formula & space group & method & result \\
\hline
orthorhombic Sr7Ge2Te2S7 & Pmn2_1 & r2SCAN & formation enthalpy -1.9 eV atom⁻¹ \\
LiY3SiSe6S & P21 & r2SCAN & ε∞ 7.46 \\